First-principles data

At the HSE06-D3(BJ)//r2SCAN+rVV10 with a ωB97M-V cluster correction level, the reaction Ge2H6(g) → Ge2H5* + H* (dissociative adsorption) at the two atoms of one dimer (bare Si and bare Si) on 2×1-reconstructed Si(001) with all other surface sites terminated by Cl (simulation cell of area 2.36 nm²) (remark: r2SCAN+rVV10 missed its lab check on barriers) shows an E_act (adsorbed reactants → TS) of 0.41 eV, a transition state energy E_TS referenced to the non-interacting reactants of -0.45 eV and an activation barrier for the reverse reaction of 2.40 eV.

According to RPBE//r2SCAN+rVV10, the reaction O-H* + Si(nPr)(OMe)3 → O-Si(OMe)3* + C3H8 (first ligand exchange) on amorphous SiO2 with 4.1 OH per nm² (1.45 nm² cell) (remark: r2SCAN+rVV10 missed its lab check on barriers; one patch of a glass that a learned potential made) has a barrier height referenced to the adsorbed state of 2.39 eV, a relative energy of the transition state (zero = separated reactants) of 2.44 eV, an E_a,rev (from adsorbed products) of 3.54 eV and an E_a,overall incl. desorption (largest energy increase from any state to a later one) of 2.44 eV.